Within r2SCAN+rVV10, the etch step (*O)3SiF + PF5(g) → (*O)2SiF2 + *OPF4 (PF5 breaking the Si-O back bond) on α-cristobalite SiO₂ cut along the (101) plane and hydroxylated to 4.9 Q³ Si–OH groups per nm² (simulation box with 1.63 nm² in-plane area) is found to have a ZPE correction to the activation energy from the adsorbed state of 0.02 eV, a zero-point correction to the barrier measured from the separated reactants of 0.03 eV, a zero-point vibrational energy (ZPVE) correction to the pre-reaction adsorption energy of 0.01 eV and a zero-point vibrational energy (ZPVE) contribution to the reaction energy from isolated reactants to product of 0.03 eV.
Within r2SCAN+rVV10, the etch step (*Si)2(*SiH)SiF + HF(g) → (*Si)(*SiH)SiF2 + *SiH (HF breaking the Si-Si back bond; biaxially strained by +2%) on hydrogen-passivated Si(100)-2×1 surface with one hydrogen atom on each dimer atom (simulation box with 1.23 nm² in-plane area) is found to have a ZPE correction to the activation energy from the adsorbed state of -0.12 eV, a zero-point correction to the barrier measured from the separated reactants of -0.05 eV, a zero-point vibrational energy (ZPVE) correction to the pre-reaction adsorption energy of 0.07 eV and a zero-point vibrational energy (ZPVE) contribution to the reaction energy from isolated reactants to product of 0.03 eV.